We ran PET-OMat-S (machine-learned potential) on Li2Mn3VO8 (space group R-3m) and found that its cell volume per atom is 10.7 Å³/atom.